First-principles data

formula; space group; method; remark; result
LiMgTlO₃; Imm2, orthorhombic; r²SCAN+rVV10; -; harmonic mean of the directional hole effective masses 1.861 m_0
Cs₂Ag₂ZnHgSe₄; C222, orthorhombic; DFT (PBEsol); doubtful: it relaxed to a cell whose proportions differ from the given one's by over 8%; "harmonic mean of the directional hole effective masses 0.321 m_0; ω_max(Γ) of the simulation cell 171.6 1/cm; ΔH_mix relative to CsAgHgSe₂ (I4̄m2) and CsAgZnSe₂ (I4̄m2) -9.588 meV atom⁻¹"
LuSnSbO₆; P312, trigonal; r²SCAN+D3(BJ); doubtful; harmonic mean of the directional hole effective masses 2.927 m_0
BaBiAsO6; P312; BEEF-vdW; doubtful; harmonic mean of the directional hole effective masses 5.303 m_0
Al₅P₄Sb; I4̄, tetragonal; DFT-LDA; -; harmonic mean of the directional hole effective masses 0.318 m_0
AgInGa₄Te₄Se₄; P4̄2m, tetragonal; r2SCAN meta-GGA; doubtful; harmonic mean of the directional hole effective masses 0.315 m_0
LaScInN₃; Imm2, orthorhombic; r2SCAN meta-GGA; -; harmonic mean of the directional hole effective masses 0.653 m_0
Sc₂HfO₅; C2/c, monoclinic; r²SCAN+D3(BJ)-ATM; doubtful; harmonic mean of the directional hole effective masses 2.149 m_0
Rb₄Li₄TeSe₃; I4mm, tetragonal; DFT (PBEsol); -; "harmonic mean of the directional hole effective masses 0.846 m_0; shear modulus (VRH average) 13.24 GPa; isotropic Young's modulus in the Voigt–Reuss–Hill (VRH) scheme 33.08 GPa; ω_max(Γ) of the simulation cell 363.4 1/cm; ΔH_mix relative to RbLiTe (P4/nmm) and RbLiSe (P4/nmm) 9.726 meV atom⁻¹; VRH Poisson's ratio 0.249"
K₄Rb₂Au₄BrCl; I4̄m2, tetragonal; DFT (PBEsol); doubtful: the gap is so narrow that the bands may be inverted; harmonic mean of the directional hole effective masses 0.240 m_0
CsRbHgGeSe₄; I4̄, tetragonal; r²SCAN+D3(BJ); -; harmonic mean of the directional hole effective masses 0.957 m_0
LiAgGeO₃; P2₁2₁2₁, orthorhombic; r²SCAN+D3(BJ); -; harmonic mean of the directional hole effective masses 2.969 m_0